First-principles data

Within DD-PBE0 on HSE06 geometries, Cl_i in Si-I (charge 0, spin 1/2, about C2 symmetry, nucleus: Si with 4 Si at 2.36 Å, 5.04 Å from the atom with the most spin, mean of 2 alike) (remark: the cell is far too small for this state; sensitive to the k-mesh; rough, as it's sensitive to the k-mesh; the isotropic part lacks core polarization) is found to have an isotropic part of the ²⁹Si hyperfine tensor of -14.0 MHz and a ²⁹Si anisotropic hyperfine parameter b (with A∥ = a + 2b) of -0.20 MHz.

The (O_i + Sc_Si) complex in 4H-SiC (4H polytype, charge 0, spin 1/2, on the quasi-cubic site of Si, about Cs symmetry, nucleus: Si with 4 C at 1.84 to 1.93 Å, 4.8 Å from the atom with the most spin) was studied in PBEsol on HSE06 geometries (remark: the isotropic part lacks core polarization), where its isotropic part of the ²⁹Si hyperfine tensor equals -8.77 MHz and its ²⁹Si anisotropic hyperfine parameter b (with A∥ = a + 2b) equals -2.06 MHz.